First-principles data

Mg₃Y₃Ir₂Zn (P31m, No. 157), Ta replacing Y, 1 out of 9 by PET-OMat-S (machine-learned potential) -> energy of substitution 1.63 eV